silver zinc bromide (Ag2ZnBr4) (I-4) / SevenNet-0 (machine-learned potential) / formation energy: -0.70 eV/atom
ordered GeSe0.5S0.5 (Cm) / HSE06 (remark: doubtful: it includes the strain energy of another functional's geometry) / ΔE_mix vs. R-3m GeSe and R-3m GeS: 1.302 meV per atom
lithium zirconium selenide (LiZrSe2) (P-3m1), uniaxial strain ε = -0.75% along [0001] / HSEsol / cell volume per atom: 19.3 Å^3/atom
VInPF6 (P3) / PBEsol+SOC (remark: doubtful) / electron effective mass: 1.63 m_e